Computed values

We ran DFT (PBE) on Co2Cu (I4/mcm) and found that its unit cell dimension a is 5.601 Å, its lattice constant c is 4.554 Å, its crystal density is 8.435 g/cm3 and its average nearest-neighbor distance ⟨d_NN⟩ is 2.254 Å.